Computed values

[B3LYP-D4/C-PCM with no outer waters] [MnF₂(H₂O)₄]⁺ in aqueous solution, octahedral, S = 2: O–H distance for the bond involving the most positive hydrogen atom = 0.972 Å, zero-point energy = 268.0 kJ/mol, CN_Mn = 6
[B3LYP-D4/C-PCM with no outer waters] [Zn(SO₄)(OH)(H₂O)₄]⁻ in aqueous solution, octahedral, singlet, ligand bound by 1 sulfuryl O; ligand, in any protonation state: sulfate: O–H distance for the bond involving the most positive hydrogen atom = 0.971 Å, zero-point energy = 332.9 kJ/mol, CN_Zn = 6
[B3LYP-D4/C-PCM with no outer waters] [CoCl₃(H₂O)₃] in water, singlet state, octahedral geometry: O–H distance for the bond involving the most positive hydrogen atom = 0.974 Å, zero-point energy = 212.6 kJ/mol, CN_Co = 6
[B3LYP-D4/C-PCM with no outer waters] aqueous [FeCl5(H2O)]²⁻, octahedral, sextet: O–H distance for the bond involving the most positive hydrogen atom = 0.974 Å, zero-point energy = 76.5 kJ/mol, CN_Fe = 6
[B3LYP-D4/C-PCM with no outer waters] aqueous [Co(H2O)6]²⁺, octahedral, quartet: O–H distance for the bond involving the most positive hydrogen atom = 0.971 Å, zero-point energy = 384.8 kJ/mol, symmetric Co–L stretch frequency (harmonic) = 346 cm-1, CN_Co = 6
[B3LYP-D4/C-PCM with no outer waters] [Sn(NO₃)(H₂O)₃]⁺ in aqueous solution, roughly square pyramidal, singlet, ligand bound by 2 O; ligand, in any protonation state: nitrate: O–H distance for the bond involving the most positive hydrogen atom = 0.974 Å, zero-point energy = 231.0 kJ/mol, CN_Sn = 5
[B3LYP-D4/C-PCM with no outer waters] aqueous [Ni(C4H5NO4)(H2O)3], octahedral, triplet, ligand bound by 1 amine N and 2 carboxyl O; ligand, in any protonation state: iminodiacetate: O–H distance for the bond involving the most positive hydrogen atom = 0.971 Å, zero-point energy = 458.6 kJ/mol, CN_Ni = 6
[B3LYP-D4/C-PCM with no outer waters] aqueous [ReO3(H3SiO4)(H2O)2], distorted octahedral, singlet, ligand bound by 1 O, protonated at O ×3; ligand, in any protonation state: silicate: O–H distance for the bond involving the most positive hydrogen atom = 0.972 Å, zero-point energy = 282.1 kJ/mol, CN_Re = 6
[B3LYP-D4/C-PCM with no outer waters] aqueous [Hf(C2O4)(OH)2(H2O)3], pentagonal bipyramidal, singlet, ligand bound by 2 carboxyl O; ligand, in any protonation state: oxalate: O–H distance for the bond involving the most positive hydrogen atom = 0.972 Å, zero-point energy = 326.5 kJ/mol, CN_Hf = 7
[B3LYP-D4/C-PCM with no outer waters] aqueous [Pd(SO4)(H2O)3], square planar, singlet, ligand bound by 1 sulfuryl O; ligand, in any protonation state: sulfate: O–H distance for the bond involving the most positive hydrogen atom = 0.975 Å, zero-point energy = 246.5 kJ/mol, CN_Pd = 4
[B3LYP-D4/C-PCM with no outer waters] [Ga(H₂PO₄)₂(H₂O)₄]⁺ in aqueous solution, octahedral, singlet, ligand bound by 2 phosphoryl O, protonated at phosphoryl O ×4; ligand, in any protonation state: phosphate: O–H distance for the bond involving the most positive hydrogen atom = 0.974 Å, zero-point energy = 474.0 kJ/mol, CN_Ga = 6
[B3LYP-D4/C-PCM with no outer waters] aqueous [CrOF4(OH)]⁻, octahedral, singlet: O–H distance for the bond involving the most positive hydrogen atom = 0.981 Å, zero-point energy = 67.0 kJ/mol, CN_Cr = 6
[B3LYP-D4/C-PCM with no outer waters] [Ni(C₂H₃N₃)(H₂O)₅]2+ in water, octahedral, triplet, ligand bound by 1 ring N, protonated at ring N; ligand, in any protonation state: 1,2,3-triazole (remark: a structure keeps a stray imaginary mode): O–H distance for the bond involving the most positive hydrogen atom = 0.971 Å, zero-point energy = 488.6 kJ/mol, CN_Ni = 6
[B3LYP-D4/C-PCM with no outer waters] [ZnCl(H₂O)₅]⁺ in aqueous solution, singlet state, octahedral geometry: O–H distance for the bond involving the most positive hydrogen atom = 0.971 Å, zero-point energy = 321.6 kJ/mol, CN_Zn = 6
[B3LYP-D4/C-PCM with no outer waters] [Ru(C₂H₈N₂)(OH)(H₂O)₃]2+ in water, octahedral, doublet, ligand bound by 2 amine N; ligand, in any protonation state: ethylenediamine: O–H distance for the bond involving the most positive hydrogen atom = 0.972 Å, zero-point energy = 543.3 kJ/mol, CN_Ru = 6
[B3LYP-D4/C-PCM with no outer waters] [Cu(HS)(H₂O)] in water, linear, singlet; ligand, in any protonation state: sulfide: O–H distance for the bond involving the most positive hydrogen atom = 0.973 Å, zero-point energy = 86.4 kJ/mol, CN_Cu = 2
[B3LYP-D4/C-PCM with no outer waters] [Ru(C₆H₅N₃)(H₂O)₅]³⁺ in aqueous solution, octahedral, doublet, ligand bound by 1 ring N, protonated at ring N; ligand, in any protonation state: benzotriazole: O–H distance for the bond involving the most positive hydrogen atom = 0.975 Å, zero-point energy = 628.0 kJ/mol, CN_Ru = 6
[B3LYP-D4/C-PCM with no outer waters] aqueous [TiO(H2O)5]²⁺, octahedral, singlet: O–H distance for the bond involving the most positive hydrogen atom = 0.972 Å, zero-point energy = 331.2 kJ/mol, CN_Ti = 6
[B3LYP-D4/C-PCM with no outer waters] [Co(C₂H₄N₄)(H₂O)₅]2+ in water, octahedral, quartet, ligand bound by 1 ring N, protonated at ring N; ligand, in any protonation state: 3-amino-1,2,4-triazole: O–H distance for the bond involving the most positive hydrogen atom = 0.971 Å, zero-point energy = 528.4 kJ/mol, CN_Co = 6
[B3LYP-D4/C-PCM with no outer waters] aqueous [HfCl₂(OH)₄]²⁻ ion, singlet state, octahedral geometry: O–H distance for the bond involving the most positive hydrogen atom = 0.967 Å, zero-point energy = 131.5 kJ/mol, CN_Hf = 6
[B3LYP-D4/C-PCM with no outer waters] [Ta(O₂)₂(OH)(H₂O)₃] in water, distorted dodecahedral, singlet, ligand bound by 4 O; ligand, in any protonation state: peroxide: O–H distance for the bond involving the most positive hydrogen atom = 0.973 Å, zero-point energy = 260.6 kJ/mol, CN_Ta = 8
[B3LYP-D4/C-PCM with no outer waters] [NbO(H₃SiO₄)(OH)₃(H₂O)]⁻ in aqueous solution, distorted octahedral, singlet, ligand bound by 1 O, protonated at O ×3; ligand, in any protonation state: silicate: O–H distance for the bond involving the most positive hydrogen atom = 0.970 Å, zero-point energy = 296.6 kJ/mol, CN_Nb = 6
[B3LYP-D4/C-PCM with no outer waters] [Pb(C₆H₅O₇)(H₂O)₂]⁻ in aqueous solution, roughly square pyramidal, singlet, ligand bound by 1 alcohol OH and 2 carboxyl O, protonated at coordinated alcohol O; ligand, in any protonation state: citrate: O–H distance for the bond involving the most positive hydrogen atom = 0.971 Å, zero-point energy = 430.6 kJ/mol, CN_Pb = 5
[B3LYP-D4/C-PCM with no outer waters] aqueous [Ir(NH3)5(H2O)]⁴⁺, octahedral, doublet: O–H distance for the bond involving the most positive hydrogen atom = 0.979 Å, zero-point energy = 593.1 kJ/mol, CN_Ir = 6
[B3LYP-D4/C-PCM with no outer waters] [Ti(C₆H₄O₂)(OH)₂(H₂O)₂] in water, distorted octahedral, singlet, ligand bound by 2 phenolic O; ligand, in any protonation state: catecholate: O–H distance for the bond involving the most positive hydrogen atom = 0.971 Å, zero-point energy = 425.3 kJ/mol, CN_Ti = 6
[B3LYP-D4/C-PCM with no outer waters] aqueous [HfF3(OH)3]²⁻, octahedral, singlet: O–H distance for the bond involving the most positive hydrogen atom = 0.967 Å, zero-point energy = 106.5 kJ/mol, CN_Hf = 6
[B3LYP-D4/C-PCM with no outer waters] [Mn(HO₂)(OH)(H₂O)₄] in water, octahedral, sextet, ligand bound by 1 O, protonated at O; ligand, in any protonation state: peroxide: O–H distance for the bond involving the most positive hydrogen atom = 0.971 Å, zero-point energy = 323.6 kJ/mol, CN_Mn = 6
[B3LYP-D4/C-PCM with no outer waters] [NbO(C₂H₃O₂)(OH)₃(H₂O)]⁻ in aqueous solution, distorted octahedral, singlet, ligand bound by 1 carboxyl O; ligand, in any protonation state: acetate: O–H distance for the bond involving the most positive hydrogen atom = 0.969 Å, zero-point energy = 305.2 kJ/mol, CN_Nb = 6
[B3LYP-D4/C-PCM with no outer waters] [Pd(C₃H₄N₂)(OH)(H₂O)₂]⁺ in aqueous solution, square planar, singlet, ligand bound by 1 ring N, protonated at ring N; ligand, in any protonation state: imidazole: O–H distance for the bond involving the most positive hydrogen atom = 0.973 Å, zero-point energy = 360.6 kJ/mol, CN_Pd = 4
[B3LYP-D4/C-PCM with no outer waters] aqueous [VO(OH)(H2O)4]²⁺, octahedral, singlet: O–H distance for the bond involving the most positive hydrogen atom = 0.973 Å, zero-point energy = 310.4 kJ/mol, CN_V = 6
[B3LYP-D4/C-PCM with no outer waters] [Cu(CH₂N₅)(H₂O)] in water, linear, singlet, ligand bound by 1 ring N; ligand, in any protonation state: 5-aminotetrazolate: O–H distance for the bond involving the most positive hydrogen atom = 0.973 Å, zero-point energy = 203.6 kJ/mol, CN_Cu = 2
[B3LYP-D4/C-PCM with no outer waters] aqueous [Zr(NCS)(OH)3(H2O)2], distorted octahedral, singlet, ligand bound by 1 N; ligand, in any protonation state: thiocyanate: O–H distance for the bond involving the most positive hydrogen atom = 0.971 Å, zero-point energy = 245.0 kJ/mol, CN_Zr = 6